Simulation summary

| compound | symmetry | system | experiment | method | remark | formation energy [eV atom⁻¹] |
|---|---|---|---|---|---|---|
| tetragonal Pd9Cr2Ti | P4/mmm | - | - | DFT (PBEsol) | - | -0.27 |
| monoclinic AsPTe3 | C2/m | - | - | r2SCAN+D4+SOC | - | 0.11 |
| Ni2Si3 | P-4c2 | - | - | N12 | doubtful: it includes the strain energy of another functional's geometry | -0.40 |
| Ag3AuZn | C2/c | - | - | r2SCAN meta-GGA | - | -0.06 |
| rhombohedral Ga2Se2Te | R3m | - | - | optPBE-vdW | - | -0.33 |
| Al2Te2S3 | C2/m | - | - | MACE-MPA-0+D3(BJ) (machine-learned potential) | - | -0.58 |
| Tl3SeO4F | I4/mcm | - | - | DFT (PBEsol) | - | -0.98 |
| orthorhombic SnAlCuSc | Pmmm | - | - | DFT (PBEsol) | - | -0.40 |
| cubic In4V | Im-3m | - | - | DFT (PBEsol) | - | 0.07 |
| MgCdCu3Sn | P63mc | - | - | PBEsol+D3 | doubtful: it includes the strain energy of another functional's geometry | -0.07 |
| 1T-titanium(IV) sulfide | P-3m1 | - | formation enthalpy -407.1 kJ/mol (A (low-temperature solid), 298 K) | RPA@r2SCAN | - | -1.50 |
| orthorhombic NiPdFe | Imm2 | - | - | DFT (PBEsol) | - | -0.03 |
| tetragonal Pd6AuCr | P4/mmm | - | - | HSE06 hybrid DFT | not the ground state | -0.16 |
| MgCd3SeTe3 | P3m1 | - | - | PET-OMat-S (machine-learned potential) | - | -0.60 |
| tetragonal AlCo2Nb | P4/mmm | - | - | OFR2 | - | -0.35 |
| rhombohedral Cd6S3Se2Te | R3m | - | - | DFT (PBEsol) | - | -0.53 |
| tetragonal RhRuZr6 | I4/mmm | - | - | HSE06 hybrid DFT | - | -0.42 |
| cubic In7Hg | Fm-3m | - | - | AM05 | doubtful: it includes the strain energy of another functional's geometry | -0.06 |
| tetragonal Al5NbTi2 | I4/mmm | - | - | RPA@r2SCAN | - | -0.40 |
| C2H6Ca | P21/c | - | - | HSE06+D3(BJ) | doubtful: it includes the strain energy of another functional's geometry | -0.24 |
| Mg2SnSi2O8 | C2/m | - | - | OFR2 | doubtful: it includes the strain energy of another functional's geometry | -2.44 |
| orthorhombic Al3IrTi2 | Cmmm | - | - | MACE-MPA-0 (machine-learned potential) | - | -0.61 |
| orthorhombic GaAlNb6 | Amm2 | - | - | DFT (PBEsol) | - | -0.21 |
| tetragonal Nb4C5 | I4/m | - | - | DFT (PBEsol) | - | -0.07 |
| orthorhombic AlAuSTe | I212121 | - | - | HSE06 hybrid DFT | doubtful: it includes the strain energy of another functional's geometry | -0.50 |
| tetragonal Hg4S2SeTe | I-42m | - | - | RPA@r2SCAN | - | -0.18 |
| trigonal AlGa2NAs2 | P-3m1 | - | - | r2SCAN meta-GGA | - | 0.10 |
| rhombohedral Ni3Cu3Fe | R3m | - | - | DFT (PBEsol) | - | 0.03 |
| NaCl-type plutonium monobismuthide | - | - | formation enthalpy -117 kJ/mol, or -0.60631 eV/atom (298 K) | DFT-LDA | - | -0.34 |
| CrFeRhGe | F-43m | - | - | mBEEF | - | -0.20 |
| hexagonal tricobalt nitride | - | spin-polarized, FM | - | LAK | doubtful: it includes the strain energy of another functional's geometry | 0.30 |
| cubic CuZrF6 | Fm-3m | - | - | LAK | doubtful: it includes the strain energy of another functional's geometry | -3.29 |